| compound | symmetry | system | theory | remark | result |
|---|---|---|---|---|---|
| Na2CdS2 | P3m1 | - | r2SCAN+rVV10 | - | magnetic moment per atom 0.00 μB/atom |
| GaNiLu | Pnma, #62 | - | r²SCAN | - | ΔEf -0.67 eV atom⁻¹ |
| (012)-oriented Lu7Y8WO32 surface | P1, #1 | - | r²SCAN | - | γ_surf 0.91 J/m2 |
| PbAuY | F-43m, #216 | - | r²SCAN | - | G 39 GPa; elastic modulus 101 GPa |
| Ti4ZrN6 | C2/m, #12 | temperature: 300 | Boltzmann equation in PET-MAD, on a structure that the potential relaxed and DFT didn't | - | mean ratio of phonon linewidth to phonon frequency at 300 K from the Boltzmann equation with MLIP force constants 1.92 %; proportion of lattice thermal conductivity due to interband phonon tunnelling at 300 K (Boltzmann transport, machine-learned interatomic potential) 5.83 %; proportion of heat-carrying phonon scattering due to 4-phonon interactions at 300 K (Peierls-Boltzmann equation, machine-learning force field) 10.4 %; Λ at κ_cum/κL = 0.5 (MLP-based phonon BTE, 300 K) 26.3 nm |
| (001)-oriented InCu2Y2 surface | P4/mbm, #127 | - | r²SCAN | - | γ_surf 1.35 J/m2 |
| CdNd | Pm-3m, #221 | - | r²SCAN | 4f moments left out | maximum atomic magnetic moment μ_max 0.23 μB; net magnetization 0.10 T; abs(P(EF)) 35 %; energy of the lowest non-ferromagnetic order relative to the ferromagnetic state 19 meV per magnetic atom |
| zinc-blende GeSi | - | - | r²SCAN | - | mean atomic volume 21.3 Å³ per atom |
| BiPdBa | P-6m2, #187 | V_Bi[0] defect | r²SCAN | - | change in total cell magnetization due to one vacancy 0.00 μB |
| lead metaniobate (PbNb2O6) | C2/c, #15 | - | HSE06 | - | magnetic moment per atom 0.00 μB/atom |
| LiTlTe2 | I-42d | - | HSE06 | - | calculated band-gap energy 1.43 eV |
| MoV | Cmmm, #65 | - | r²SCAN | - | B0 235 GPa |
| TiZrN2 | P4/mmm, #123 | - | r²SCAN | - | B0 272 GPa |
| B19 MoRh | Pmma | - | r²SCAN | - | magnetic moment per atom 0.00 μB/atom |
| Gd8Nb7O32P | C2, #5 | - | r²SCAN | the magnetic order is undecided | maximum atomic magnetic moment μ_max 6.88 μB; net magnetization 0.00 T; energy of the lowest non-ferromagnetic order relative to the ferromagnetic state -1 meV per magnetic atom |
| CuZnAuSiTeSe2S | P21 | - | r²SCAN | - | mean atomic volume 23.4 Å³ per atom |
| high-temperature clinoenstatite (magnesium metasilicate) | - | - | r2SCAN (on a learned potential's structures, which DFT didn't relax again where its forces were small, with any size correction from that potential's own relaxations) | - | copper interstitial migration energy along the most favorable pathway 0.266 eV |
| (11-2)-oriented W2YCsO8 surface | C2/c, #15 | - | r²SCAN | - | ionization energy 6.73 eV |
| Ni2YGe2 | I4/mmm, #139 | - | r²SCAN | - | B0 129 GPa |
| Co7Ni2 | P-31m | - | PBEsol | - | maximum atomic magnetic moment μ_max 1.71 μB; net magnetization 1.55 T; abs(P(EF)) 71 %; energy of the lowest non-ferromagnetic order relative to the ferromagnetic state 83 meV per magnetic atom |
| NiMgO2 | P4/mmm, #123 | V_Ni[0] defect | r2SCAN+U with the RPA's correction | - | RPA-corrected E_f(V_Ni) 3.30 eV |
| weberite-type TaY3O7 | C2221, #20 | - | HSE06 | without LO-TO splitting | maximum zone-center phonon frequency (no LO-TO splitting) 907 1/cm |
| SrPd2As2 | I4/mmm | (112) surface | r2SCAN+rVV10 | - | γ_surf 0.91 J/m2 |
| V3MoO20P4 | P2, #3 | - | r2SCAN+rVV10 | - | ΔEf -2.42 eV atom⁻¹ |
| Al3Hf3C5 | P63/mmc, #194 | He_i defect | r²SCAN | in a cell of 66 atoms | binding energy of a single interstitial He atom -2.12 eV; volume change on inserting one He atom 3.3 Å³ |
| Ag8IrB7C32N32 | P1, #1 | - | HSE06 | - | calculated lowest direct bandgap 4.61 eV |
| BeZnSi2N4 | I-4, #82 | - | HSE06 | - | calculated band-gap energy 4.77 eV |
| (100)-oriented inverse trirutile Cr2TeO6 surface | - | - | r2SCAN+U | - | γ_surf 1.69 J/m2 |
| AlLu3O6 | Cmc21, #36 | - | r²SCAN | - | G 77 GPa; elastic modulus 200 GPa |
| cadmium telluride (CdTe) | - | O_i defect | the study of a defect in HSE06 (with r2SCAN's lattice and size correction) | - | HSE06 acceptor ionisation energy of the defect, measured from the top of the valence band 1.42 eV; ionisation energy of the defect's deepest level with respect to the nearer band edge (HSE06) 0.10 eV |
| (11-20)-oriented Mo4W3Nb2 surface | P-3m1, #164 | - | r²SCAN | - | γ_surf 3.11 J/m2 |
| Rb4BiInI10O30 | C2, #5 | non-spin-polarized | r2SCANh | - | mean atomic volume 17.1 Å³ per atom |